formula & space group & system & method & net spin moment [μB per atom] \\
\hline
CFe2(010) slab & Pbcm, orthorhombic & 7.3 Å film & DFT-PBEsol & 1.0 \\